HfSiO4 (I41/amd), Si-on-Hf antisite defect, charge -2, atom: O with 2 Si at 1.63 to 1.91 Å and 1 Hf at 2.22 Å, 1.9 Å from the defect | PBEsol ΔSCF on r2SCAN geometries (remark: such values missed their lab check) | O 1s core-level binding energy shift from the defect-free crystal -0.57 eV
amorphous Al2O3 film on amorphous SiO2, O atom (bonded to 3 Al at 1.72 to 1.96 Å; 3.1 Å from the defect's centre; 5.2 Å into the amorphous Al2O3 from the interface) at an O vacancy (charge -2; 4.4 Å into the amorphous Al2O3 from the interface) in a stack | PBEsol ΔSCF on HSE06 geometries (remark: atoms' shifts narrowly missed their lab check; one small model of the interface; includes a wider rearrangement of the stack) | ΔE_B(O 1s) relative to the same atom in the defect-free system 0.08 eV | initial-state component of the O 1s CLS vs. the same atom in the defect-free cell 0.26 eV | final-state component of the O 1s CLS vs. the same atom in the defect-free cell -0.18 eV
a-Ga2O3, O atom (neighbours Ga at 1.89 Å (which has 5 O), Ga at 1.90 Å (4 O), Ga at 1.93 Å (4 O); 3.84 Å from the defect) at an O vacancy (charge +2; the missing O was bonded to 3 Ga; nearest metals Ga at 1.7 Å, Ga at 2.0 Å, Ga at 2.0 Å, Ga at 3.0 Å and Ga at 3.5 Å) | HSE06 ΔSCF on r2SCAN geometries (remark: not checked against measurements; a learned potential made the glass; includes a lasting rearrangement of the glass; without the cell's charged background, about 0.2 eV higher per unit of positive charge) | O 1s XPS binding energy shift vs. the mean over O atoms in the defect-free film 0.60 eV
low-density a-InGaZnO4 (ρ = 5.53 g/cm³), O atom (neighbours Ga at 1.85 Å (which has 4 O), Zn at 1.93 Å (4 O), In at 2.11 Å (5 O), Zn at 2.41 Å (5 O)), pristine, quenched model 2 | HSE06 ΔSCF on r2SCAN geometries (remark: not checked against measurements; a learned potential made the glass) | O 1s XPS binding energy shift vs. the mean over O atoms in the defect-free film -0.09 eV
a-In–Ga–Zn–O with cation ratio In:Ga:Zn = 1:1:2, O atom (of those within 4 Å) whose 1s level changes most at an O vacancy holding one H (charge +1) | LAK ΔSCF on r2SCAN geometries (remark: not checked against measurements; a learned potential made the glass; without the cell's charged background, about 0.2 eV higher per unit of positive charge; some sites include a lasting rearrangement of the glass) | mean O 1s core-level binding-energy shift over 17 sites (relative to the O mean in the defect-free film) 0.23 eV | lowest of 17 site-resolved oxygen 1s binding-energy shifts, with the oxygen mean in the defect-free film taken as zero -0.94 eV | highest O 1s core-level shift among 17 sites, relative to the mean O 1s binding energy of the defect-free film 0.79 eV
a-In–Ga–Zn–O with cation ratio In:Ga:Zn = 2:2:1, O atom (of a hydroxyl; neighbours Zn at 1.93 Å (which has 4 O), In at 2.13 Å (6 O), In at 2.29 Å (5 O); H at 1.044 Å; 1.04 Å from the defect) at interstitial H (charge -1; as a hydroxyl; nearest metals Zn at 2.3 Å, Ga at 2.4 Å, Ga at 2.4 Å, In at 2.8 Å and In at 2.9 Å) | HSE06 ΔSCF on r2SCAN geometries (remark: a learned potential made the glass; it may ionize in a larger cell; metals trap two of the electrons, and in HSE06 such forms are almost never as stable as charge +1; without the cell's charged background, about 0.2 eV higher per unit of positive charge) | O 1s XPS binding energy shift vs. the mean over O atoms in the defect-free film 0.01 eV
amorphous In-Ga-Zn oxide (In:Ga:Zn = 3:2:1), O atom (of a hydroxyl; neighbours Ga at 1.92 Å (which has 5 O), In at 2.26 Å (6 O), In at 2.54 Å (6 O); H at 1.028 Å; 1.03 Å from the defect) at interstitial H (charge -1; as a hydroxyl; nearest metals Ga at 2.3 Å, Zn at 2.5 Å, Ga at 2.6 Å, In at 2.8 Å and In at 2.8 Å) | HSE06 ΔSCF on r2SCAN geometries (remark: a learned potential made the glass; metals trap two of the electrons, and in HSE06 such forms are almost never as stable as charge +1; includes a lasting rearrangement of the glass; without the cell's charged background, about 0.2 eV higher per unit of positive charge) | O 1s XPS binding energy shift vs. the mean over O atoms in the defect-free film 1.29 eV
anatase TiO2 (I41/amd), vacancy of O next to interstitial H, charge +1, atom: O with 3 Ti at 1.85 to 2.01 Å, 3.8 Å from the defect | HSE06 ΔSCF on r2SCAN geometries (remark: such values missed their lab check; the H fills the vacancy) | O 1s core-level binding energy shift from the defect-free crystal 0.33 eV
bixbyite In2O3 (Ia-3), C replacing O, charge +2, atom: O with 1 C at 1.28 Å and 2 In at 2.34 to 2.39 Å, 1.3 Å from the defect | PBEsol ΔSCF on r2SCAN geometries (remark: such values missed their lab check; less sure, as charge may have moved towards the hole) | O 1s core-level binding energy shift from the defect-free crystal 3.31 eV
alpha-quartz SiO2, As replacing O, charge -1, atom: O with 2 Si at 1.59 to 1.64 Å, 3.0 Å from the defect | r2SCAN ΔSCF (remark: such values missed their lab check) | O 1s core-level binding energy shift from the defect-free crystal -1.47 eV | O 1s BE shift due to initial-state effects, relative to the perfect lattice -1.25 eV | final-state contribution to the O 1s core-level shift relative to the perfect crystal -0.22 eV
a-In–Ga–Zn–O with cation ratio In:Ga:Zn = 3:1:2, O atom (neighbours Ga at 1.84 Å (which has 5 O), In at 2.07 Å (4 O), In at 2.15 Å (6 O); 3.86 Å from the defect) at interstitial H (charge -1; as H on metal; nearest metals Zn at 1.7 Å, In at 1.9 Å, In at 2.8 Å, Zn at 3.0 Å and Zn at 3.2 Å) | r2SCAN ΔSCF (remark: not checked against measurements; a learned potential made the glass; usually not the lowest form at this charge; includes a lasting rearrangement of the glass; without the cell's charged background, about 0.2 eV higher per unit of positive charge) | O 1s XPS binding energy shift vs. the mean over O atoms in the defect-free film -0.03 eV
amorphous ZrO2 film on amorphous Al2O3, O atom (bonded to 3 Al at 1.75 to 2.04 Å; 3.5 Å from the defect's centre; 3.3 Å into the amorphous Al2O3 from the interface) at interstitial H (charge -1; 2.0 Å into the amorphous Al2O3 from the interface) in a stack | r2SCAN ΔSCF on HSE06 geometries (remark: atoms' shifts narrowly missed their lab check; one small model of the interface; includes a wider rearrangement of the stack; includes this model's interface dipole) | O 1s binding energy shift relative to the average inside the defect-free amorphous ZrO2 0.52 eV
amorphous Y2O3 film on amorphous SiO2, O atom (bonded to 2 Si at 1.63 to 1.64 Å with an angle of 120°; 1.3 Å into the amorphous SiO2 from the interface) in a stack | HSE06 ΔSCF (remark: atoms' shifts narrowly missed their lab check; one small model of the interface; includes this model's interface dipole) | O 1s XPS peak shift towards higher binding energy from the average position inside the amorphous Y2O3 3.27 eV
amorphous In-Zn oxide (In:Zn = 1:2), O atom (of those within 4 Å) whose 1s level changes most at an O vacancy (charge 0) | r2SCAN ΔSCF (remark: not checked against measurements; a learned potential made the glass; some sites may ionize in a larger cell; some sites aren't minima in HSE06; some sites include a lasting rearrangement of the glass) | mean O 1s core-level binding-energy shift over 8 sites (relative to the O mean in the defect-free film) -0.11 eV | lowest of 8 site-resolved oxygen 1s binding-energy shifts, with the oxygen mean in the defect-free film taken as zero -0.67 eV | highest O 1s core-level shift among 8 sites, relative to the mean O 1s binding energy of the defect-free film 0.61 eV | intersite spread in the chemical shift of the O 1s photoelectron binding energy (1σ, 8 sites) 0.39 eV
amorphous Si3N4 slab terminated by NH2 (4.3 nm⁻²) and NH (4.3 nm⁻²), O atom (bonded to Ru, and to Si of the surface) of intact adsorbed RuO4, surface concentration Γ = 0.86 nm⁻² | HSE06 ΔSCF on r2SCAN+rVV10 geometries (remark: not checked against measurements; one small patch, and a learned potential made the glass; the surface is metastable, as it has a lower form; a bond of the surface opens; less sure, as electrons probably drifted into a level that the hole pulls down) | O 1s core-electron binding energy shift (ΔCEBE) relative to O bound to Ru in an isolated RuO4 molecule -4.65 eV
a-In–Ga–Zn–O with cation ratio In:Ga:Zn = 2:1:3, O atom (of a hydroxyl; neighbours Zn at 1.89 Å (which has 4 O), Zn at 2.04 Å (5 O), In at 2.30 Å (6 O); H at 0.970 Å; 0.97 Å from the defect) at interstitial H (charge +1; as a hydroxyl; nearest metals Zn at 2.3 Å, Zn at 2.4 Å, Ga at 2.5 Å, In at 2.9 Å and In at 2.9 Å) | r2SCAN ΔSCF (remark: a learned potential made the glass; without the cell's charged background, about 0.2 eV higher per unit of positive charge) | O 1s XPS binding energy shift vs. the mean over O atoms in the defect-free film 1.53 eV